Simulation summary

transition-state theory on r²SCAN+rVV10 predicts that the reaction [C8H17O3P]H* + Hf(NMe2)4 → [C8H17O3P]Hf(NMe2)3* + HNMe2 (Hf(NMe2)4 = tetrakis(dimethylamido)hafnium) at a full inhibitor layer of octylphosphonic acid (bound by OctPO3H2 + OH* → PC8H17O3* + H* + H2O; 5.0 per nm²) on amorphous HfO2 with 6.7×10¹⁴ OH/cm² (1.19 nm² slab cell, gas phase at 10 Pa) (remark: not checked against measurements; from a constrained structure, not a true saddle; one patch of a glass that a learned potential made; the final products' energy is unknown; the reference layer relaxed to a lower form; with estimated vibrations) has a log10 of the net turnover frequency in s⁻¹ at 150 °C, neglecting competing reactions of -86.4, a log10 of the net turnover frequency in s⁻¹ at 250 °C, neglecting competing reactions of -71.4 and a log10 of the net turnover frequency in s⁻¹ at 350 °C, neglecting competing reactions of -61.1. transition-state theory on rev-vdW-DF2//r²SCAN+rVV10 gives the reaction [C8H17S]* + Ru(tmm)(CO)3 → [C8H17S]Ru(tmm)(CO)2* + CO (Ru(tmm)(CO)3 = tricarbonyl(trimethylenemethane)ruthenium) at a full inhibitor layer of 1-octanethiol (bound by OctSH → C8H17S* + ½ H2; 5.6 per nm²), less one molecule per cell, on bare TiN(100) surface (1.78 nm² slab cell, gas phase at 10 Pa) (remark: not checked against measurements; from a constrained structure, not a true saddle; its electronic state is in doubt; the final products' energy is unknown; the reference layer relaxed to a lower form; with estimated vibrations) a log10 of the net turnover frequency in s⁻¹ at 150 °C, neglecting competing reactions of -39.3, a log10 of the net turnover frequency in s⁻¹ at 250 °C, neglecting competing reactions of -32.3 and a log10 of the net turnover frequency in s⁻¹ at 350 °C, neglecting competing reactions of -27.4. transition-state theory on r²SCAN+rVV10 gives the reaction C7H5O2* → C7H5O* + O* at a full inhibitor layer of benzoic acid (bound by PhCOOH → C7H5O2* + ½ H2; 5.4 per nm²) on bare Cu(111) (1.48 nm² cell) (remark: this method missed its lab check on layers' densities and losses; faster ways of decomposing weren't searched; other bonds change too; the product can fall back, so it assumes a further step that takes 1 s; the products may lie far above their lowest places; with estimated vibrations) a log10 of the net turnover frequency in s⁻¹ at 150 °C, neglecting competing reactions of -22.9, a log10 of the net turnover frequency in s⁻¹ at 250 °C, neglecting competing reactions of -18.6, a log10 of the net turnover frequency in s⁻¹ at 350 °C, neglecting competing reactions of -15.7 and a log10 of the net turnover frequency in s⁻¹ at 450 °C, neglecting competing reactions of -13.5. transition-state theory on optB88-vdW//r²SCAN+rVV10 predicts that the reaction [C4H9O3P]H* + Ru(EtCp)(dmpd) → [C4H9O3P]Ru(EtCp)* + Hdmpd (Ru(EtCp)(dmpd) = (2,4-dimethylpentadienyl)(ethylcyclopentadienyl)ruthenium) at a full inhibitor layer of butylphosphonic acid (bound by BuPO3H2 + OH* → PC4H10O3* + H2O; 3.4 per nm²) on amorphous SiO2 with 4.1×10¹⁴ OH/cm² (1.45 nm² slab cell, gas phase at 10 Pa) (remark: not checked against measurements; a higher saddle may lie on the way; an unconfirmed saddle; one patch of a glass that a learned potential made; the separated products may be too high; the slab has a lower form; with estimated vibrations) has a log10 of the net turnover frequency in s⁻¹ at 250 °C, neglecting competing reactions of -5.9 and a log10 of the net turnover frequency in s⁻¹ at 350 °C, neglecting competing reactions of -5.0. transition-state theory on rev-vdW-DF2//r²SCAN+rVV10 gives the reaction MoF6 → MoF5* + F* at a full inhibitor layer of aniline (bound by aniline → C6H6N* + ½ H2; 2.7 per nm²), less one molecule per cell, on W (110), bare (1.48 nm² slab cell, gas phase at 10 Pa) (remark: not checked against measurements; an unconfirmed saddle; the product can fall back, so it assumes a further step that takes 1 s; with estimated vibrations) a log10 of the net turnover frequency in s⁻¹ at 250 °C, neglecting competing reactions of 1.3, a log10 of the net turnover frequency in s⁻¹ at 400 °C, neglecting competing reactions of 1.0 and a log10 of the net turnover frequency in s⁻¹ at 550 °C, neglecting competing reactions of 0.8. transition-state theory on optB88-vdW//r²SCAN+rVV10 predicts that the reaction Ru(tmm)(CO)3 → Ru(tmm)(CO)2* + CO* (Ru(tmm)(CO)3 = tricarbonyl(trimethylenemethane)ruthenium) at a full inhibitor layer of 1-octanethiol (bound by OctSH → C8H17S* + ½ H2; 5.7 per nm²), less one molecule per cell, on bare Ru(0001) (1.57 nm² cell, gas at 10 Pa) (remark: not checked against measurements; from a constrained structure, not a true saddle; the inhibitors move aside, over an unknown barrier; the reference layer relaxed to a lower form; the top may be a constrained point on the way into the layer; with estimated vibrations) has a log10 of the net turnover frequency in s⁻¹ at 150 °C, neglecting competing reactions of -11.5, a log10 of the net turnover frequency in s⁻¹ at 250 °C, neglecting competing reactions of -9.7 and a log10 of the net turnover frequency in s⁻¹ at 350 °C, neglecting competing reactions of -8.4.